Calculated properties

G₀W₀@r2SCAN + r2SCAN+rVV10 relaxation energies predicts that Ru substituting for W in 2H-tungsten(IV) selenide (remark: less sure for a partly filled d or f shell; not converged with the cell's size; not checked against measurements) has a transition level above valence band (+1/0) of 0.59 eV.